We ran BLYP on Cs2InH5 (P4/mmm) and found that its hole mass (harmonic mean over directions) is 0.856 m_e.
When Br3 In2 Na1 (C2/c) (C2 order with 56% unlike pairs) is calculated with EV93 (remark: doubtful), the hole mass (harmonic mean over directions) is 0.790 m_e.
We ran rev-vdW-DF2 on dimorphite (As4S3) (-1% biaxial strain in the (001) plane) and found that its hole mass (harmonic mean over directions) is 1.485 m_e, its energy relative to the unstrained cell is 0.309 meV/atom and its mean in-plane stress, positive in tension is -0.171 GPa.
We ran MGGAC on moganite (SiO2) (C2/c) (+1.5% uniaxial strain along [100]) and found that its hole mass (harmonic mean over directions) is 3.152 m_e.
When rock-salt NaF (Fm-3m) (+0.8% biaxial strain in the (001) plane) is calculated with TASK, the hole mass (harmonic mean over directions) is 3.054 m_e.
When Cs2AlGaC4O12 (P-1) is calculated with GGA-PBEsol (remark: doubtful), the hole mass (harmonic mean over directions) is 4.815 m_e.
We ran r2SCAN+D4 on C1 Se2 (P42/mnm) (remark: doubtful) and found that its hole mass (harmonic mean over directions) is 1.249 m_e.
We ran TASK on Hf2 O8 Pb2 Zr1 (C2/m) and found that its hole mass (harmonic mean over directions) is 0.816 m_e.
We ran r2SCAN meta-GGA on La4 O12 Ti3 (R-3) (-1% biaxial strain in the (11-20) plane) and found that its hole mass (harmonic mean over directions) is 1.284 m_e, its energy relative to the unstrained cell is 2.604 meV/atom and its mean in-plane stress, positive in tension is -3.131 GPa.
When C18H10Cl2 (P-1) (at 2 GPa) is calculated with DFT-LDA, the hole mass (harmonic mean over directions) is 2.318 m_e.
We ran r2SCAN meta-GGA on Cd1 I6 K2 Sn1 (R3) (-2% biaxial strain in the (0001) plane) and found that its hole mass (harmonic mean over directions) is 0.721 m_e, its energy relative to the unstrained cell is 3.074 meV/atom and its mean in-plane stress, positive in tension is -0.554 GPa.
We ran vdW-DF-C09 on PbSbF5 (Cc) and found that its hole mass (harmonic mean over directions) is 4.081 m_e.